First-principles data

## PtRh4Ti (No. 216)
r2SCAN+rVV10 results
remark: doubtful: it includes the strain energy of another functional's geometry
enthalpy of formation: -0.10 eV/atom

## Ga5Al2P3Sb4 (R3m), -1.5% biaxial strain in the (0001) plane
PBEsol results
energy relative to the unstrained structure: 4.924 meV/atom
average in-plane stress (σxx + σyy)/2 (tensile > 0): -2.162 GPa

## Bi2Sr2S5 (No. 12)
PBEsol results
mh* (harmonic average over directions): 0.305 mₑ
VRH shear modulus G: 18.60 GPa
E_VRH: 50.04 GPa
highest Gamma-point phonon wavenumber of the calculated cell: 270.5 cm⁻¹
Poisson's ratio νH in the Hill approximation: 0.345
longitudinal sound speed in the polycrystalline material: 3.965 km/s

## MgSrO2 (No. 129)
HSE06 results
volume: 13.7 A^3/atom

## MoSrSe4 (No. 88)
r2SCAN results
volume: 30.0 A^3/atom

## Na2LiZr3Rh3Sn3 (Imm2)
r2SCAN results
volume: 17.6 A^3/atom

## MnSnF6 (R-3)
PBEsol results
remark: not the ground state
softest optical mode frequency at q = 0 (negative if unstable): 72.61 cm⁻¹

## SnPb2MgSe4 (No. 10)
r2SCAN results
highest Gamma-point phonon wavenumber of the calculated cell: 181.8 cm⁻¹

## BiSeO (I4/mmm), at 6 GPa
HSE06 results
calculated Eg^dir: 1.343 eV

## VTa5 (No. 65)
r2SCAN+SOC results
DOS within ~0.2 eV of EF: 1.397 states/eV per atom

## Sc3Ru2Al (P4/mmm)
PBEsol results
intrinsic resistivity at 300 K: 9.8 μΩ·cm

## Pb3S2Cl2 (No. 12)
r2SCAN results
mh* (harmonic average over directions): 0.373 mₑ
highest Gamma-point phonon wavenumber of the calculated cell: 242.8 cm⁻¹